ScSiSe₃ in P-31m by r2SCAN+rVV10 -> crystallographic density D_x 4.22 g/cm3, E_hull (compound itself excluded from the hull) 1 meV/atom, E_coh 4.64 eV per atom
InSb3O6 in P21 by r2SCAN+rVV10 -> net magnetic moment μ 0.00 μB/atom
Au₄Cu₉Sr in I4/mcm by DFT-r2SCAN -> electron-phonon resistivity at 300 K 8.9 μΩ·cm
Zn₃Bi₂O₆ in I-43m by DFT-r2SCAN -> mean atomic volume 17.7 Å³ per atom
HfSe₂O₆ in P-3 by r2SCAN+rVV10 -> crystallographic density D_x 5.34 g/cm3, E_hull (compound itself excluded from the hull) 29 meV/atom, E_coh 5.06 eV per atom
Al₃LaC₃ in P6₃/mmc by DFT-r2SCAN -> formation energy per atom -0.26 eV per atom
Al₁₂Ga₁₂Fe₇ in Pm-3 by DFT-r2SCAN -> crystallographic density D_x 5.92 g/cm3, E_hull (compound itself excluded from the hull) 59 meV/atom, E_coh 3.64 eV per atom
Cs₃Bi₂V₂O₁₂As in C2/c by DFT-PBEsol -> bulk modulus B_0 41 GPa